First-principles data

MgCaSrAsP [Cmc2_1] by mBEEF → E_mix (ref. SrCaMgP2 and SrCaMgAs2, both Cmc21) 4.342 meV per atom